rhombohedral C12H30N2O7 in No. 146 was studied in r²SCAN+rVV10, where its density-of-states mass of conduction electrons equals 11 mₑ, its electron effective density of states (Nc) at 300 K equals 8.9e+20 cm⁻³, its gap to the next-higher conduction band equals 0.10 eV, its hole effective mass equals 12 mₑ, its mdh* equals 11 mₑ and its effective valence band density of states (300 K) equals 9.8e+20 cm⁻³.